Simulation summary

lone cobalt atom on iridium (111) carrying 25% of a monolayer of chlorine / RPBE (remark: not checked against measurements; it has partly or wholly broken a bond of the surface; the added element's arrangement is assumed) / adatom migration barrier for hopping in the most favourable direction 0.292 eV
a single Mn adatom on Cu(100) under 3% of biaxial tension / r2SCAN+rVV10 (remark: not checked against measurements) / adatom migration barrier for hopping in the most favourable direction 0.474 eV / Ea (exchange mechanism, adatom with surface atom) 0.661 eV
single Cr atom adsorbed on monolayer 1T-HfS2 / r2SCAN+rVV10 (remark: this method missed its lab check on barriers; may depend on the cell and k-mesh) / adatom migration barrier for hopping in the most favourable direction 0.554 eV
a single Hf adatom on Al(111) / GGA-PBEsol (remark: the same calculation in r2SCAN+rVV10 missed its lab check on barriers) / adatom migration barrier for hopping in the most favourable direction 0.099 eV
a single Si adatom on diamond(111), with one H on each top C atom / r2SCAN+rVV10 (remark: this method missed its lab check on barriers) / adatom migration barrier for hopping in the most favourable direction 0.096 eV
single Pd adatom on the Rh(110) surface / RPBE (remark: the same calculation in r2SCAN+rVV10 missed its lab check on barriers) / adatom migration barrier for hopping in the most favourable direction 0.506 eV / second-lowest directional hopping barrier for surface diffusion 1.084 eV / Ea (exchange mechanism, adatom with surface atom) 0.967 eV
isolated H adatom on clean anatase TiO2(101) / rev-vdW-DF2 (remark: the same calculation in r2SCAN+rVV10 missed its lab check on barriers) / adatom migration barrier for hopping in the most favourable direction 0.686 eV / second-lowest directional hopping barrier for surface diffusion 1.202 eV
single V atom adsorbed on Ag(111) / GGA-PBEsol (remark: the same calculation in r2SCAN+rVV10 missed its lab check on barriers) / adatom migration barrier for hopping in the most favourable direction 0.036 eV